bare GaAs(110) surface, C atom (bonded to H, 2 C and Co; one of 5 alike) of intact adsorbed CoCp(CO)2, θ = 0.74 nm⁻² by r2SCAN+rVV10 → carbon–hydrogen bond length 1.08 Å, smallest bond length d(C–C) 1.40 Å, length of the longest carbon–carbon bond 1.44 Å, carbon–cobalt bond length 2.10 Å, perpendicular height above the outermost heavy atom of the adsorbate-free substrate 3.8 Å
bare amorphous HfO2, C atom (in C3H9Si; bonded to 3 H and Si; C-Si 1.85 Å; one of 2 alike) of reacted SiMe3Cl (split into C3H9Si (on O) and Cl (on Hf)), coverage 0.84 per nm² by r2SCAN+rVV10 (remark: one small patch, and a learned potential made the glass; other products may be lower) → carbon–hydrogen bond length 1.09 Å, perpendicular height above the outermost heavy atom of the adsorbate-free substrate 1.3 Å
bare Ge(100), with buckled dimers (p(2×2)), C atom (in C4H12NSi; bonded to 3 H and C; one of 2 alike) of the adsorbed product of the step SiH2(NEt2)2 → SiH2(NEt2)* + NEt2*, coverage 0.78 per nm² by r2SCAN+rVV10 (remark: the product may have lower forms) → carbon–hydrogen bond length 1.09 Å, internuclear distance of the carbon-carbon bond 1.53 Å, perpendicular height above the outermost heavy atom of the adsorbate-free substrate 2.0 Å
hydroxylated α-Al2O3(0001) surface with 5.1 terminal and 5.1 bridging OH groups per nm², C atom (in C3H9Si; bonded to 3 H and Si; one of 3 alike) of the adsorbed product of the step O-H* + SiMe3(NMe2) → O-SiMe3* + HNMe2, θ = 0.73 nm⁻² by r2SCAN+rVV10 (remark: the product may have lower forms) → carbon–hydrogen bond length 1.09 Å, carbon–silicon bond length 1.87 Å, perpendicular height above the outermost heavy atom of the adsorbate-free substrate 2.1 Å
bare (10-10) β-Si3N4, C atom (in CH3; bonded to 3 H, and to Si of the surface; one of 2 alike) of reacted InMe3 (split into CH3In (on N) and 2 × CH3 (on Si)), θ = 0.76 nm⁻² by r2SCAN+rVV10 (remark: other products may be lower) → carbon–hydrogen bond length 1.09 Å, adsorbate–surface C–Si bond length 1.85 Å, perpendicular height above the outermost heavy atom of the adsorbate-free substrate 2.4 Å
amorphous SiO2 with 4.1 OH per nm², C atom (in C2H7O3Si; bonded to 3 H and O; one of 2 alike) of the adsorbed product of the step O-Si(OMe)3* + H2O → O-Si(OH)(OMe)2* + MeOH (earlier: Si(OMe)4 binds at O-H and loses OMe as MeOH), coverage 0.69 per nm² by r2SCAN+rVV10 (remark: one small patch, and a learned potential made the glass; the surface is metastable, as it has a lower form; the product may have lower forms) → carbon–hydrogen bond length 1.09 Å, carbon–oxygen bond length 1.42 Å, perpendicular height above the outermost heavy atom of the adsorbate-free substrate 2.7 Å
(111) facet of In2O3 in the bixbyite structure, hydroxylated to 3.4 bridging OH per nm², C atom (in C2H6InO; bonded to 3 H and In) of the adsorbed product of the step O-InMe2* + H2O2 → O-InMe(OMe)* + H2O (earlier: InMe3 binds at O-H and loses Me as CH4), θ = 0.56 nm⁻² by r2SCAN+rVV10 (remark: the product may have lower forms) → carbon–hydrogen bond length 1.09 Å, carbon–indium bond length 2.13 Å, perpendicular height above the outermost heavy atom of the adsorbate-free substrate 2.9 Å
pristine Ir(111), C atom (in C5H5; bonded to H and 2 C, and to Ir of the surface; one of 5 alike) of reacted MgCp2 (split into C5H5Mg (on Ir) and C5H5 (on Ir)), θ = 0.98 nm⁻² by r2SCAN+rVV10 (remark: other products may be lower) → carbon–hydrogen bond length 1.08 Å, smallest bond length d(C–C) 1.43 Å, length of the longest carbon–carbon bond 1.49 Å, adsorbate–surface C–Ir bond length 2.19 Å, perpendicular height above the outermost heavy atom of the adsorbate-free substrate 2.2 Å